First-principles data

Formula & Space group & Case & Theory & Remark & Result \\
\hline
cubic Ba2IrZnO6 & #225 & at 12 GPa & DFT-PBEsol & not the ground state & lowest optical phonon at the zone centre (negative if imaginary) 125.1 cm⁻¹ \\
TiAl$_{2}$Si (titanium aluminum silicide) & I-4m2 & - & MACE-MPA-0 (machine-learned potential) & - & lowest optical phonon at the zone centre (negative if imaginary) 175.4 cm⁻¹ \\
K2LiAs & R3m & - & PET-MAD-S 1.6 (machine-learned potential) & - & lowest optical phonon at the zone centre (negative if imaginary) 104.2 cm⁻¹ \\
YCo$_{2}$SiAs & I4mm & - & DFT-r2SCAN & - & lowest optical phonon at the zone centre (negative if imaginary) 157.0 cm⁻¹ \\
BaPd2Ga & R-3m & - & DFT-HSE06 & - & lowest optical phonon at the zone centre (negative if imaginary) 51.00 cm⁻¹ \\
InGaAsSb & R3m & - & PET-MAD-S 1.6 (machine-learned potential) & - & lowest optical phonon at the zone centre (negative if imaginary) 33.77 cm⁻¹ \\
KTlGeCl$_{6}$ & F-43m & - & LDA+SOC & - & lowest optical phonon at the zone centre (negative if imaginary) 21.59 cm⁻¹ \\
Mg-La-Cu compound MgLaCu$_{2}$ & Fm-3m & - & DFT-r2SCAN & - & lowest optical phonon at the zone centre (negative if imaginary) 43.87 cm⁻¹ \\
ScCuSi (scandium copper silicide) & P6$_{3}$/mmc & +1.6% equibiaxial strain in (0001) & DFT-PBEsol & - & lowest optical phonon at the zone centre (negative if imaginary) -174.6 cm⁻¹ \\
InGa$_{5}$PSb$_{5}$ & P3m1 & - & DFT-r2SCAN & - & lowest optical phonon at the zone centre (negative if imaginary) 28.08 cm⁻¹; mean lattice thermal conductivity at 300 K 9.721 W/(m K); lattice thermal conductivity across the c axis at 300 K 11.33 W/(m K); mean lattice thermal conductivity at 300 K with a single isotope of each element 9.853 W/(m K) \\
La-Ni-Cu compound La$_{2}$NiCu & Amm2 & keeping the La$_{2}$PdCu lattice & DFT-r2SCAN & - & lowest optical phonon at the zone centre (negative if imaginary) 57.37 cm⁻¹ \\
C15 TiCo$_{2}$ & - & [001]–[110] shear strain: +3.6% & DFT-HSE06 & - & lowest optical phonon at the zone centre (negative if imaginary) -94.56 cm⁻¹ \\
ordered Ca$_{0.25}$Sr$_{0.75}$S & P4/mmm & - & DFT-HSE06 & - & lowest optical phonon at the zone centre (negative if imaginary) 65.08 cm⁻¹ \\
CsScS$_{2}$ (cesium scandium sulfide) & P6$_{3}$/mmc & -1.5% uniaxial strain parallel to [1-100] & DFT-PBEsol & - & lowest optical phonon at the zone centre (negative if imaginary) 50.07 cm⁻¹ \\
Zr$_{3}$Mo$_{3}$C$_{4}$ (zirconium molybdenum carbide) & C2 & - & DFT-PBEsol & - & lowest optical phonon at the zone centre (negative if imaginary) 136.9 cm⁻¹; electron-phonon coupling constant λ 0.626; electrons' mean free path at 300 K 2.208 nm \\
Ga$_{3}$NP$_{2}$ & C222 & - & DFT-PBEsol & - & lowest optical phonon at the zone centre (negative if imaginary) 97.14 cm⁻¹; mean lattice thermal conductivity at 300 K 43.33 W/(m K); mean lattice thermal conductivity at 300 K with a single isotope of each element 44.79 W/(m K) \\